Simulation summary

1. RaCuSi2O6 (P4/mmm): r2SCAN ρ_calc 5.03 g/cm3, energy relative to the most stable decomposition products 13 meV atom⁻¹, E_coh per atom 5.83 eV atom⁻¹
2. F1 Li3 S1 (Pm-3m, no. 221): r2SCAN ρ_calc 2.10 g/cm3, energy relative to the most stable decomposition products 81 meV atom⁻¹, E_coh per atom 3.81 eV atom⁻¹
3. Be5 H12 Li2 (P-4, no. 81): r2SCAN ρ_calc 0.73 g/cm3, energy relative to the most stable decomposition products 43 meV atom⁻¹
4. YPt5Al2 (I4/mmm): r2SCAN ρ_calc 14.70 g/cm3, energy relative to the most stable decomposition products -43 meV atom⁻¹, E_coh per atom 6.10 eV atom⁻¹, density of states at the Fermi level 0.20 per eV per atom
5. H1 K1 O1 (Cmc2_1, no. 36): r2SCAN ρ_calc 2.29 g/cm3, energy relative to the most stable decomposition products -184 meV atom⁻¹, E_coh per atom 3.45 eV atom⁻¹ [lab value: H1 K1 O1 (P21/m): cohesive energy 980.82 kJ/mol (298 K); H1 K1 O1 (α, P21/m): density 2.12 g/cm³ (298 K)]
6. Ni1 O6 Sr2 Ta1 (R-3, no. 148): r2SCAN ρ_calc 7.05 g/cm3, energy relative to the most stable decomposition products 24 meV atom⁻¹, E_coh per atom 6.08 eV atom⁻¹
7. Cl3 O3 S2 (P-1, no. 2): r2SCAN+D4 ρ_calc 2.20 g/cm3, energy relative to the most stable decomposition products 134 meV atom⁻¹
8. B1 O3 Sc1 (P6_322, no. 182): r2SCAN ρ_calc 3.39 g/cm3, E_coh per atom 6.98 eV atom⁻¹ [lab value: B1 O3 Sc1 (calcite type, R-3c): density 3.45 g/cm³]
9. YbAgSb (Pnma): r2SCAN+rVV10 ρ_calc 9.36 g/cm3, energy relative to the most stable decomposition products -19 meV atom⁻¹, E_coh per atom 3.51 eV atom⁻¹, density of states at the Fermi level 0.34 per eV per atom
10. O4 Pt1 Rh2 (I4_1/amd, no. 141): r2SCAN ρ_calc 9.82 g/cm3, energy relative to the most stable decomposition products 302 meV atom⁻¹, E_coh per atom 4.51 eV atom⁻¹
11. Al3 B2 O20 P5 (C2, no. 5): r2SCAN ρ_calc 2.47 g/cm3, energy relative to the most stable decomposition products 13 meV atom⁻¹, E_coh per atom 5.93 eV atom⁻¹
12. Br6 Ti1 V1 (C2, no. 5): r2SCAN+U+rVV10 ρ_calc 4.28 g/cm3, energy relative to the most stable decomposition products 4 meV atom⁻¹